Formula	Case	Functional	Remark	Quadrupole coupling C_Q of ⁷¹Ga [MHz]	Field-gradient asymmetry η
InGaZnO4 quenched into the amorphous state at 270 K ps⁻¹	Ga atom (neighbours O at 1.86, 1.90, 1.95 and 1.99 Å; H at 1.72 Å; nearest metal Ga at 3.00 Å; 1.72 Å from the defect) at an O vacancy holding two H (charge +2; as one H on metal and a hydroxyl; the missing O was bonded to 2 In and 2 Ga; nearest metals Ga at 1.8 Å, In at 2.0 Å, Ga at 2.4 Å, In at 2.6 Å and In at 3.7 Å)	HSE06 on r2SCAN geometries	such values missed their lab check; a learned potential made the glass	16.1	0.55